With DD-RSH-CAM, we obtain for Cr on Al's site in MgAl2O4 spinel [Fd-3m] (remark: this method missed its lab check on levels) a PL FWHM (300 K, hole capture, initial charge -1) of 0.91 eV.
With DD-RSH-CAM, we obtain for the point defect Ru_In in ordered In₀.₇₅Al₀.₂₅As [No. 215] (atomically ordered alloy) (remark: a lower state may be missing) a PL FWHM (300 K, hole capture, initial charge 0) of 0.28 eV.